Ru(cyclo[C(CH2CH2)CHCHCHCHCH])(chd) adsorbed on Ru(10-15), chd: 1,3-cyclohexadiene
functional: rev-vdW-DF2
remark: this method missed its lab check; a bond is so stretched that an adsorbate may be little more than its pieces; some starts fell apart, so it may be short-lived
formation energy (against Ru(s), CH4(g) and H2(g)): 10.05 eV

Mo(C₆H₆)(CO) adsorbed on Mo(110) with an O precoverage of 8.0 nm⁻², 1.12 nm² surface supercell
functional: r2SCAN+rVV10//rev-vdW-DF2
remark: the same calculation in rev-vdW-DF2 missed its lab check on clean surfaces; the layer rearranges into a higher form than its reference, and a lower one may exist
formation energy (against Mo(s), CH4(g), H2O(g) and H2(g)): 7.41 eV

low-density a-InGaZnO₄ (5.24 g/cm³) with interstitial H, mean over 5 sites with 1 In around the site, Fermi level at the conduction band minimum, against ½H2
functional: HSE06 hybrid DFT
remark: a learned potential made the glass; not checked against measurements
formation energy (charge -1, counting only the hydride at -1): 0.70 eV

CCHCHCHCC on Rh(111)
functional: r2SCAN+rVV10//rev-vdW-DF2
remark: the same calculation in rev-vdW-DF2 missed its lab check; the slab's lower magnetic state isn't used
formation energy (against CH4(g) and H2(g)): 7.04 eV